DFT results

formula  space group  case  theory  result
HgMgS2  R-3m, #166  Mg_Hg (q = 0), 28-atom supercell  r2SCAN  mean outward shift of the defect site's first shell of neighbours -0.061 Å; largest shift of a host atom 0.061 Å
yttrium iodide (YI3)  R-3, #148  isolated sheet, number of layers: 2  rev-vdW-DF2  cleavage energy 0.19 J/m²